DFT results

1. GaMe3 adsorbed on bare tetragonal SrTiO3(001), SrO-ended, coverage 0.83 per nm², intact: r2SCAN+rVV10 (remark: the real surface's reconstruction is left out) shortest bond from adsorbate C to surface Sr 2.89 angstrom, shortest bond from adsorbate Ga to surface O 1.90 angstrom, largest Δd(Ga-C) on adsorption 0.064 angstrom, largest Δd(C-H) on adsorption 0.010 angstrom